Computed values

Crystal  Space group  System  Theory  Electronic density of states near the Fermi level (within about 0.4 eV) [states/eV per atom]
BaRh3Ge2  Imma  As substituting for Ge, 1 in 12  PBEsol  0.378
WRu3Ge4  R3  neutral Ru-on-W antisite defect (RuW), 32-atom host supercell  PBEsol  0.619
MgLaZnIn2  I-4m2  -  PBEsol  0.364
ScIr2NiB  P4/mmm  neutral B monovacancy (VB), 30-atom host supercell  r2SCAN  0.516